Ir3CuZn4 (#139) by HSE12 → density of states within about 0.4 eV of the Fermi energy 0.243 states/eV per atom
Sc3ZrO (#8), neutral Zr vacancy defect (Vac_Zr) (13-fold site), 30 atoms per supercell by GGA-PBEsol → density of states within about 0.4 eV of the Fermi energy 1.082 states/eV per atom